compound & space group & case & method & formation energy per atom [eV atom⁻¹] & measured \\
\hline
PbTl2O2 & R-3m & - & PBEsol & -0.71 & - \\
MgZr & P63/mmc & - & r2SCAN+rVV10 & 0.09 & - \\
KB2H7 & Pnn2 & - & r²SCAN & -0.28 & - \\
IrSc3C4 & C2/m & - & r²SCAN & -0.63 & - \\
nickel sulphide (NiS) & F-43m & - & r²SCAN & -0.41 & NiS (millerite, R3m): formation enthalpy -82 kJ/mol (298.15 K) \\
Co2MnB & Pnma & - & PBE & -0.24 & - \\
PdTeBrCl & P-1 & - & r2SCAN+rVV10 & -0.54 & - \\
UCI & C2/m & ISPIN = 1 & r2SCAN+rVV10 & -0.55 & - \\